Computed values

We ran r2SCAN meta-GGA on a (1 0 1)-oriented surface of Ag15CuTa15NbO48 [P1] (remark: perhaps lowered by a distortion) and found that its surface energy is 1.13 J/m2.